Simulation summary

* pyrochlore Bi2Sn2O7: B3LYP calculated minimum vertical band gap 4.655 eV
* CdZn5S6 (#156), (0001) plane strained biaxially by +1.5%: GGA-PBEsol calculated minimum vertical band gap 1.618 eV
* GaAl5As6 (#25): rSCAN calculated minimum vertical band gap 1.772 eV
* AgTlI2 (#140), (001) in-plane biaxial strain of +1%, no out-of-plane cell relaxation: HSE06@PBE calculated minimum vertical band gap 1.863 eV
* Sc4InN5 (R-3m), +1.6% biaxial strain in the (0001) plane, other dimensions held: PW91 calculated minimum vertical band gap 1.508 eV
* ZrS2 (#122): HSE calculated minimum vertical band gap 3.129 eV
* PbSrTiSnO6 (#123), cell parameters taken from PbSrHfSnO6: GGA-PBE calculated minimum vertical band gap 1.513 eV
* TlAsI4 (#65), cell parameters taken from TlSbI4: PBE0@PBE calculated minimum vertical band gap 1.748 eV
* Zr3HfO8 (#123), under an applied pressure of 4.5 GPa: PBE+rVV10L calculated minimum vertical band gap 3.567 eV
* MgSiO3 (#12): PBE0@PBE calculated minimum vertical band gap 7.780 eV [experiment: MgSiO3 (enstatite, Pbca): band gap 8.8 eV (300 K, normal-incidence specular reflectance)]
* SnF2 (#225), cell parameters taken from PbF2: GW (G0W0@PBE) calculated minimum vertical band gap 5.101 eV
* BaZnF4 (Cmc21), +1% uniaxial strain along [100]: r²SCAN calculated minimum vertical band gap 5.400 eV